Compound & Case & Functional & Remark & Result \\
\hline
MoF6 adsorbed on the hydroxylated bixbyite In2O3 (111) surface (3.4 bridging OH nm⁻²) & 0.56 intact molecules per nm² & r²SCAN+rVV10 & at best metastable, as a reacted form is lower in r2SCAN+rVV10; a bond of the surface opens & adsorbate net charge from Bader analysis -0.63 e; ΔE_vac on adsorption 0.96 eV \\
atomic nitrogen adsorbate on unpassivated TiC(100) & 0.82/nm² coverage & r²SCAN+rVV10 & a bond of the surface opens & adsorbate net charge from Bader analysis -1.40 e; work function shift upon adsorption 0.07 eV; absolute Hirshfeld spin moment of the adsorbate 0.00 μB \\
CH4 adsorbed on chlorinated α-Al2O3(0001), with 5.1 terminal Cl and 5.1 bridging OH per nm² & coverage 0.73 per nm², intact & r²SCAN+rVV10 & - & adsorbate net charge from Bader analysis 0.00 e; ΔE_vac on adsorption -0.01 eV \\
CHOH adsorbed on the Mo(110) surface precovered with 4.5 × 10^14 N(CH3)2/cm² & A = 1.12 nm² & rev-vdW-DF2 & - & q_ads (Bader) -0.77 e; adsorbate-induced work function change 0.19 eV; highest adsorbate normal-mode frequency (harmonic approximation) 3526 cm^-1 \\
Al(dmap)(CH3) adsorbed on Al-terminated θ-CuAl2(001) precovered with 3.3 dmap per nm² & 1.83 nm² cell, dmap: 1-dimethylamino-2-propoxide & rev-vdW-DF2 & - & q_ads (Bader) -0.03 e; adsorbate-induced work function change -0.11 eV; highest adsorbate normal-mode frequency (harmonic approximation) 3042 cm^-1 \\
SiH2I2 adsorbed on Ni-terminated δ-Ni2Si(100) (axes b < a < c) precovered with 2.9 CH2CHCH2 per nm² & A = 1.05 nm² & rev-vdW-DF2 & the layer rearranges into a higher form than its reference, and a lower one may exist; it may split as it lands & q_ads (Bader) -0.10 e; adsorbate-induced work function change 0.24 eV; highest adsorbate normal-mode frequency (harmonic approximation) 1632 cm^-1 \\
CH3 adsorbed on Al/Co-terminated CoAl(110) precovered with 14.3 Al per nm² & 0.91 nm² cell & rev-vdW-DF2 & - & q_ads (Bader) -0.71 e; adsorbate-induced work function change 0.26 eV; highest adsorbate normal-mode frequency (harmonic approximation) 3014 cm^-1 \\
BH3 on Cl-precovered Ru(0001) (6.9 Cl/nm²) & A = 1.02 nm² & rev-vdW-DF2 & - & q_ads (Bader) -0.20 e; adsorbate-induced work function change 0.07 eV; highest adsorbate normal-mode frequency (harmonic approximation) 2507 cm^-1 \\
Ni(cyclo[CCHCHCHCH])Cp adsorbed on Al-terminated Ni2Al3(10-11) & - & rev-vdW-DF2 & - & q_ads (Bader) -3.16 e; work function change upon adsorption at one adsorbate per 1.93 nm² -0.08 eV; highest adsorbate normal-mode frequency (harmonic approximation) 3120 cm^-1 \\
atomic N adsorbed on fluorinated wurtzite ZnO(0001), with 5.6 bridging F per nm² & 0.92/nm² coverage & r²SCAN+rVV10 & the slab has an unscreened polarization field; a bond of the surface opens & adsorbate net charge from Bader analysis -0.45 e; ΔE_vac on adsorption 0.05 eV; absolute Hirshfeld spin moment of the adsorbate 0.67 μB \\
Al(CH3)2 adsorbed on Al-terminated Al3Ti(110) precovered with 3.6 N(CH3)2 per nm² & 1.4 nm² cell & rev-vdW-DF2 & the layer rearranges into a higher form than its reference, and a lower one may exist; an adsorbed state may be short-lived & q_ads (Bader) -0.01 e; adsorbate-induced work function change 0.30 eV; highest adsorbate normal-mode frequency (harmonic approximation) 3043 cm^-1 \\
AlH(CH3)/NiAl(110) adsorption system (Al/Ni-terminated, 5.3 CH3/nm² preadsorbed) & A = 0.94 nm² & rev-vdW-DF2 & - & q_ads (Bader) 0.58 e; adsorbate-induced work function change -0.06 eV; highest adsorbate normal-mode frequency (harmonic approximation) 3017 cm^-1 \\
SiMe3(NMe2) adsorbed on fluorinated MgO(111), with 13.1 bridging F per nm² & 1.09 intact molecules per nm² & r²SCAN+rVV10 & - & adsorbate net charge from Bader analysis 0.03 e; ΔE_vac on adsorption -0.12 eV \\
aniline adsorbed on fluorinated hexagonal La2O3(0001), with 15.0 F per nm² & 0.83 intact molecules per nm² & r²SCAN+rVV10 & one of several forms of this termination; the surface is metastable, as it has a lower form & adsorbate net charge from Bader analysis 0.11 e; ΔE_vac on adsorption -0.64 eV \\
Rh(CO) adsorbed on (110)-oriented, Al/Rh-terminated RhAl after predeposition of 11.9 Al atoms per nm² & A = 1.01 nm² & rev-vdW-DF2 & - & q_ads (Bader) -1.54 e; adsorbate-induced work function change -0.04 eV; highest adsorbate normal-mode frequency (harmonic approximation) 1986 cm^-1 \\
Ti(cyclo[CCHCHCHCH]) adsorbed on Al-terminated γ-TiAl(110) precovered with 15.3 Al per nm² & 1.37 nm² cell & rev-vdW-DF2 & the surface itself rearranges; the layer rearranges into a higher form than its reference, and a lower one may exist & q_ads (Bader) -0.16 e; adsorbate-induced work function change -0.20 eV; highest adsorbate normal-mode frequency (harmonic approximation) 3146 cm^-1 \\
phenol adsorbed on bare Si(100), with buckled dimers (p(2×2)) & 0.85 intact molecules per nm² & r²SCAN+rVV10 & some Bader basins are ill defined & adsorbate net charge from Bader analysis -2.33 e \\
Co(Me-amd)2 adsorbed on Si-terminated CoSi2(111) precovered with 8.1 Cl per nm² & 1.49 nm² cell, Me-amd: N,N'-dimethylacetamidinate & rev-vdW-DF2 & the surface itself rearranges; includes a transfer of charge that depends on the cell, and is probably overstated & q_ads (Bader) 0.66 e; adsorbate-induced work function change -1.39 eV; highest adsorbate normal-mode frequency (harmonic approximation) 3058 cm^-1 \\
SiH2CH3 adsorbed on Si-terminated MnP-type RhSi(011) (axes b < a < c) precovered with 4.4 PF3 per nm² & A = 1.58 nm² & rev-vdW-DF2 & - & q_ads (Bader) 0.16 e; adsorbate-induced work function change -0.21 eV; highest adsorbate normal-mode frequency (harmonic approximation) 3089 cm^-1 \\
HCHO adsorbed on the Ir(111) surface precovered with 2.9 × 10^14 CH2CHCH2/cm² & A = 1.03 nm² & rev-vdW-DF2 & - & q_ads (Bader) -0.52 e; adsorbate-induced work function change 0.20 eV; highest adsorbate normal-mode frequency (harmonic approximation) 2914 cm^-1 \\
trisilylamine adsorbed on hydroxylated monoclinic HfO2(-111), with 2.3 terminal OH, 2.3 bridging OH and 2.3 H2O per nm² & 0.76 intact molecules per nm² & r²SCAN+rVV10 & - & adsorbate net charge from Bader analysis 0.22 e; ΔE_vac on adsorption 0.37 eV \\
AlH(CH3)2_ad on the IrAl(110) facet terminated by both Al and Ir and already bearing Cl adatoms at an areal density of 7.8 nm⁻² & A = 1.02 nm² & rev-vdW-DF2 & an adsorbed state may be short-lived; it may split as it lands & q_ads (Bader) 0.47 e; adsorbate-induced work function change -0.14 eV; highest adsorbate normal-mode frequency (harmonic approximation) 3068 cm^-1 \\
N2 on chlorinated r-TiO2(110) with terminal and bridging Cl densities of 2.6 and 2.6 nm⁻² & 0.87 intact molecules per nm² & r²SCAN+rVV10 & - & adsorbate net charge from Bader analysis 0.00 e; ΔE_vac on adsorption -0.12 eV \\
CH3 on Si-terminated tetragonal MoSi2(112) with 6.5 preadsorbed Br atoms per nm² & A = 1.24 nm² & rev-vdW-DF2 & the surface itself rearranges; the layer rearranges into a higher form than its reference, and a lower one may exist; the layer has a lower arrangement that the search missed & q_ads (Bader) -0.60 e; adsorbate-induced work function change -0.26 eV; highest adsorbate normal-mode frequency (harmonic approximation) 3046 cm^-1 \\
RuF adsorbed on Ru/Si-terminated CsCl-type RuSi(110) precovered with 14.4 Ru per nm² & A = 0.97 nm² & rev-vdW-DF2 & the surface itself rearranges; the program warned about an electronic state & q_ads (Bader) -0.18 e; adsorbate-induced work function change 0.47 eV; highest adsorbate normal-mode frequency (harmonic approximation) 628 cm^-1 \\
CCCHCHO/Rh(100) & - & rev-vdW-DF2 & - & q_ads (Bader) -0.83 e; work function change upon adsorption at one adsorbate per 1.16 nm² -0.22 eV; highest adsorbate normal-mode frequency (harmonic approximation) 3028 cm^-1 \\
C adatom on Si-terminated NiSi2(111) at an Si precoverage of 15.6 nm⁻² & A = 1.15 nm² & rev-vdW-DF2 & the surface itself rearranges; an adsorbed state may be short-lived & q_ads (Bader) -2.39 e; adsorbate-induced work function change -0.05 eV; highest adsorbate normal-mode frequency (harmonic approximation) 856 cm^-1 \\
SiH3SiHSiH3 coadsorbed with a pre-existing acetylacetonate adlayer (1.9 acac per nm²) on a Ni/Si-terminated NiSi(111) slab & 1.54 nm² cell, acac: acetylacetonate & rev-vdW-DF2 & - & q_ads (Bader) -0.10 e; adsorbate-induced work function change 0.06 eV; highest adsorbate normal-mode frequency (harmonic approximation) 2188 cm^-1 \\
CH3N/Pt(111) & - & rev-vdW-DF2 & - & q_ads (Bader) -0.32 e; work function change upon adsorption at one adsorbate per 1.29 nm² -0.54 eV; highest adsorbate normal-mode frequency (harmonic approximation) 3008 cm^-1 \\
adsorbed SiH3SiH2 on Si-terminated NbSi2(10-12) carrying 9.1 pre-adsorbed Cl per nm² & A = 1.53 nm² & rev-vdW-DF2 & the surface itself rearranges; the layer rearranges into a higher form than its reference, and a lower one may exist; an adsorbed state may be short-lived; the layer has a lower arrangement that the search missed; the search may have missed a lower arrangement of the layer; may include a further rebuilding of the surface & q_ads (Bader) -0.21 e; adsorbate-induced work function change 0.04 eV; highest adsorbate normal-mode frequency (harmonic approximation) 2180 cm^-1 \\
Br adatom on Si-terminated Mo3Si(110) at an Si precoverage of 17.7 nm⁻² & A = 1.35 nm² & rev-vdW-DF2 & the search may have missed a lower arrangement of the layer & q_ads (Bader) -0.63 e; adsorbate-induced work function change 0.31 eV; highest adsorbate normal-mode frequency (harmonic approximation) 185 cm^-1 \\
WF6 adsorbed on hydroxylated monoclinic ZrO2(-111), with 2.3 terminal OH, 2.3 bridging OH and 2.3 H2O per nm² & 0.75 intact molecules per nm² & r²SCAN+rVV10 & partly dissociated, with a bond stretched by over 18%; a bond of the surface opens & adsorbate net charge from Bader analysis -0.61 e; ΔE_vac on adsorption 0.53 eV \\